First-principles data

According to harmonic transition-state theory on rev-vdW-DF2, the reaction Hf(N(CH3)2)3(NH2)* + H* → Hf(N(CH3)2)2(NH2)* + HN(CH3)2* on Hf/N-terminated HfN(100) (remark: this method missed its lab check on barriers; a much lower path may exist) has a log10 of the forward rate coefficient in s⁻¹ per surface site at 200 °C, for unit coverages of the reactants of -11.6, a log10 of the forward rate coefficient in s⁻¹ per surface site at 300 °C, for unit coverages of the reactants of -7.2, a log10 of the forward rate coefficient in s⁻¹ per surface site at 400 °C, for unit coverages of the reactants of -4.2 and a log10(k$_{rev}$/s⁻¹) at 300 °C, per site at unit coverages of 3.7.